First-principles data

HISS predicts that the ordered AlP<sub>0.25</sub>As<sub>0.25</sub>Sb<sub>0.5</sub>(11-20) surface in P3m1, No. 156 (6.2 Å thick film) (remark: doubtful: it includes the strain energy of another functional's geometry) has a surface energy per unit area of 0.69 J/m².
HSE06 hybrid DFT predicts that the (11-20) surface of CaHgBr2 in R-3m (10.4 Å film) (remark: doubtful: it includes the strain energy of another functional's geometry) has a surface energy per unit area of 0.24 J/m².
r2SCAN meta-GGA predicts that the (10-10) surface of Ti6Al2O in P-3m1 (9.9 Å film) has a surface energy per unit area of 2.08 J/m².
r2SCAN meta-GGA predicts that the Co1 Ir1 Ta4(1 0 1) surface in P4/mcc, No. 124 (5.9 Å thick film) has a surface energy per unit area of 2.87 J/m².
r2SCAN meta-GGA gives the Fe1 Ni5(1 1 0) surface in P4/mmm, No. 123 (10.4 Å thick film) a surface energy per unit area of 2.51 J/m².
GGA-PBEsol gives the Li2 Ni1 O3(0 1 0) surface in C2/m, No. 12 (4.2 Å thick film) a surface energy per unit area of 2.34 J/m².
PET-MAD-S 1.6 (machine-learned potential) predicts that the Cs1 Mo3 S3(0001) surface in P6<sub>3</sub>/m, No. 176 (8.8 Å thick film) has a surface energy per unit area of 0.92 J/m².
DFT-LDA predicts that the Au1 Mg1 Zn2(1 0 0) surface in I4/mmm, No. 139 (10.1 Å thick film) (remark: doubtful: it includes the strain energy of another functional's geometry) has a surface energy per unit area of 1.24 J/m².
r2SCAN meta-GGA gives the (001) surface of Nb3WMo8 in Immm (4.7 Å film) a surface energy per unit area of 3.75 J/m².
r2SCAN+D3(BJ)-ATM+SOC predicts that the Ca1 Ga5 Sc4(1 0 1) surface in P4/mmm, No. 123 (9.9 Å thick film) has a surface energy per unit area of 1.54 J/m².
GGA-PBEsol predicts that the (010) surface of MnFe2Co8Ni in Cmm2 (15.7 Å film) has a surface energy per unit area of 3.33 J/m².
MS-B86bl predicts that the Pt3 Ru1(1 1 0) surface in P4/mmm, No. 123 (9.7 Å thick film) (remark: doubtful: it includes the strain energy of another functional's geometry) has a surface energy per unit area of 2.46 J/m².
MACE-MPA-0 (machine-learned potential) gives the (110) surface of YTi2Rh3 in P4/mmm (8.7 Å film) a surface energy per unit area of 1.31 J/m².
HSE12 predicts that the (10-10) surface of RhCu5 in R32 (3.8 Å film) (remark: doubtful: it includes the strain energy of another functional's geometry) has a surface energy per unit area of 1.65 J/m².
GGA-PBEsol gives the Al4 Co1 Cu2(1 0 0) surface in C2/m, No. 12 (12.5 Å thick film) a surface energy per unit area of 1.22 J/m².
r2SCAN meta-GGA gives the C2 Hf4 In1 Zn1(11-20) surface in P-6m2, No. 187 (8.2 Å thick film) a surface energy per unit area of 2.15 J/m².
GGA-PBEsol gives the O4 Sr1 Te1(0 0 1) surface in C2/c, No. 15 (6.2 Å thick film) a surface energy per unit area of 0.84 J/m².
r2SCAN+rVV10 gives the Al4 Hf1 Ni2 Y1(0 1 0) surface in Amm2, No. 38 (10.1 Å thick film) a surface energy per unit area of 2.11 J/m².
HSE06 hybrid DFT predicts that the Al1 As4 B1 Ga2(0 1 0) surface in Cm, No. 8 (5.7 Å thick film) has a surface energy per unit area of 0.73 J/m².
GGA-PBEsol gives the Co2 Y3 Zn1(1 1 0) surface in P4/mmm, No. 123 (4.7 Å thick film) a surface energy per unit area of 1.14 J/m².
GGA-PBEsol gives the Co1 Rh1 Ti1 Zn1(1 1 0) surface in F-43m, No. 216 (4.2 Å thick film) a surface energy per unit area of 2.21 J/m².
GGA-PBEsol predicts that the Al3 Nb2 Zn1(10-10) surface in P6<sub>3</sub>/mmc, No. 194 (8.9 Å thick film) has a surface energy per unit area of 2.05 J/m².
r2SCAN+SOC gives the Rh8 V1(1 0 0) surface in I4/mmm, No. 139 (8.0 Å thick film) a surface energy per unit area of 2.63 J/m².
HSE06 hybrid DFT predicts that the Ag1 S1 Sc1 Se2 Sr1(1 1 0) surface in Cmcm, No. 63 (11.5 Å thick film) has a surface energy per unit area of 0.54 J/m².